We ran transition-state theory on rev-vdW-DF2//r2SCAN+rVV10 (no better than guessing on published processes) on the initial uptake of MoCl5 after the inhibitor hexafluoroacetylacetone (enol) (100 Pa; a full layer wherever it stays) on clean TiN(100) versus amorphous SiO2 with a surface OH density of 4.1 per nm² (at 10 Pa precursor) (remark: this method missed its lab check on sticking probabilities; first steps on ideal surfaces, not a film's selectivity; one patch of a glass that a learned potential made; the limits are for a further step that takes 1 s or no time; the slab has a lower form; this approach missed its lab check on selectivity; uptake on SiO2 may be too low; uptake on TiN(100) may be too low) and found that its lower bound on log₁₀(r_TiN(100)/r_SiO2) at 250 °C is -35.3, its lower bound on log₁₀(r_TiN(100)/r_SiO2) at 400 °C is -27.8, its lower bound on log₁₀(r_TiN(100)/r_SiO2) at 550 °C is -23.1, its upper bound of the log10 uptake-rate ratio of TiN(100) to SiO2 at 250 °C is -13.2, its upper bound of the log10 uptake-rate ratio of TiN(100) to SiO2 at 400 °C is -10.7 and its upper bound of the log10 uptake-rate ratio of TiN(100) to SiO2 at 550 °C is -9.0.